DFT results

At the HISS level, Sc2LiGa2 intermetallic (space group P4/mbm) (remark: without LO-TO splitting) shows a highest-frequency Γ mode without LO–TO splitting of 411 cm^-1. According to PET-OMat-S (machine-learned potential), Al2 Ir2 Mn1 Nb2 Ni1 (space group P-4m2) (remark: without LO-TO splitting) has a highest-frequency Γ mode without LO–TO splitting of 332 cm^-1. At the PET-OMat-S (machine-learned potential) level, Sr2Ag4Si3 (space group I-4m2) (remark: without LO-TO splitting) shows a highest-frequency Γ mode without LO–TO splitting of 300 cm^-1. At the PET-MAD-S 1.6 (machine-learned potential) level, Mg2 S1 Te6 Zn5 (space group Cm) (remark: without LO-TO splitting) shows a highest-frequency Γ mode without LO–TO splitting of 335 cm^-1. At the PET-MAD-S 1.6 (machine-learned potential) level, Ta4Nb7 intermetallic (space group P-1) (remark: without LO-TO splitting) shows a highest-frequency Γ mode without LO–TO splitting of 170 cm^-1. According to DFT (PBEsol), KNaTa2O6 (potassium sodium tantalum oxide) (space group Amm2) (+3% isotropic strain within the (001) plane) (remark: without LO-TO splitting) has a highest-frequency Γ mode without LO–TO splitting of 754 cm^-1. According to MACE-MPA-0 (machine-learned potential), CaIrIn (space group Pnma) (remark: without LO-TO splitting) has a highest-frequency Γ mode without LO–TO splitting of 183 cm^-1. According to MACE-MPA-0 (machine-learned potential), MgCu5 intermetallic (space group P-62m) (remark: without LO-TO splitting) has a highest-frequency Γ mode without LO–TO splitting of 284 cm^-1. According to SevenNet-l3i5 (machine-learned potential), Al3 As1 In1 Sb3 (space group R3m) (remark: without LO-TO splitting) has a highest-frequency Γ mode without LO–TO splitting of 328 cm^-1. According to PET-MAD-S 1.6 (machine-learned potential), Cd4 S1 Se2 Te1 (space group I-4m2) (remark: without LO-TO splitting) has a highest-frequency Γ mode without LO–TO splitting of 206 cm^-1. According to DFT (PBEsol), FrCrTe2 (francium chromium telluride) (space group R-3m) (remark: without LO-TO splitting) has a highest-frequency Γ mode without LO–TO splitting of 214 cm^-1. According to r2SCAN meta-GGA, tungsten bronze K2LaNb5O15 (under biaxial strain of -3.6% in the (001) plane, other dimensions fixed) (remark: without LO-TO splitting) has a highest-frequency Γ mode without LO–TO splitting of 1001 cm^-1.